MN15-L gives Rb2CaCdAs2 (P-4m2) an effective mass of electrons of 0.13 m₀.
SevenNet-l3i5 (machine-learned potential) gives NiIrZrZn (F-43m) a compression modulus of 167 GPa.
DFT (r2SCAN) gives SnTaBa2O6 (P4/mmm) (external pressure of 16 GPa) a N(E) within ~0.2 eV of EF of 0.305 states/eV per atom.
DFT (r2SCAN) gives In2B3N5 (I-4m2) (remark: without LO-TO splitting) an ω_max(Γ) of 1043 cm-1.
r²SCAN+D3(BJ) gives WSeTe (C2/m) (-2% biaxial strain in the (100) plane) a calculated VBM–CBM gap of 0.00 eV.
DFT (r2SCAN) predicts that PdPtTi4 (P4/mmm) (remark: without LO-TO splitting) has an ω_max(Γ) of 323 cm-1.
DFT (r2SCAN) predicts that Cu2Pt5Pd (I4/mmm) has a volume per atom of 14.4 Å^3/atom.
revTPSS predicts that InPt7 (Fm-3m) has a volume per atom of 15.4 Å^3/atom.